Within r2SCAN+rVV10, substitutional Pb on the Sn site in HfZr2SnSe8 in No. 164 (1 in 4) is found to have a substitutional energy of 1.08 eV.

Within PET-OMAD-S (machine-learned potential), substitutional Se on the As site (next to 4 In) in ordered In0.75Al0.25P0.5As0.5 in No. 156 (1 in 8) is found to have a substitutional energy of -0.53 eV.

Within PBEsol, substitutional Pt on the Cu site (next to 3 Ca and 6 Mg) in CaMgCu in No. 157 (1 in 18) is found to have a substitutional energy of -2.05 eV.

Within LDA, substitutional Sn on the As site in LaAuAs in No. 194 (1 in 8) (remark: doubtful: it includes the strain energy of another functional's geometry) is found to have a substitutional energy of 0.62 eV.

Ba substituting for Sr in SrRu2BGe2 in P4/mmm (1 in 4) was studied in HSE06, where its substitutional energy equals 0.35 eV.

Substitutional Ta on the vanadium site in MgVO3 in No. 63 (1 in 6) was studied in PBEsol (remark: doubtful), where its substitutional energy equals 0.05 eV.

Within HSE06, substitutional W on the Sc site in Sc2IrCu in No. 225 (1 in 16) (remark: doubtful: it includes the strain energy of another functional's geometry) is found to have a substitutional energy of 2.51 eV.

Sb substituting for Cr in Nb6MoCr in I4/mmm (1 in 4) was studied in r²SCAN, where its substitutional energy equals -0.75 eV.

Within r2SCAN+D3(BJ)-ATM, substitutional Ga on the Si site in chalcopyrite CdSiSb2 (1 in 8) (remark: doubtful) is found to have a substitutional energy of -0.36 eV.

Within PBEsol, substitutional Be on the Pt site in Cu3Au-type PtCu3 (1 in 8) is found to have a substitutional energy of 0.39 eV.

Within PBEsol, Al substituting for Sb (site 1 of 2) in Ca8BiSb5 in I-4 (1 in 10) is found to have a substitutional energy of 1.93 eV.

Substitutional Ge on the Bi site (site 1 of 2) in BiAs2S4 in No. 1 (1 in 4) was studied in r²SCAN, where its substitutional energy equals 0.68 eV.